Calculated properties

We ran DFT-PBEsol on As2 Ba1 Sc2(100) (#139) (4.4 Å film) and found that its vacuum work function is 3.3 eV.